amorphous InGaZnO4 of low density (5.53 g/cm³), O atom (neighbours Ga at 1.82 Å (which has 4 O), Zn at 2.04 Å (5 O), In at 2.20 Å (5 O), Zn at 2.23 Å (3 O); 2.74 Å from the defect) at interstitial H (charge -1; as H on metal; nearest metals Zn at 1.6 Å, Zn at 2.0 Å, Zn at 2.6 Å, Ga at 3.1 Å and Ga at 3.2 Å) | r²SCAN (remark: not checked against measurements; a learned potential made the glass; usually not the lowest form at this charge; without the cell's charged background, about 0.2 eV higher per unit of positive charge; with the core hole its sign may differ) | initial-state O 1s binding-energy shift (relative to its element's mean in the defect-free film) -0.47 eV | initial-state O 1s binding-energy shift (relative to the same atom without the defect) -0.67 eV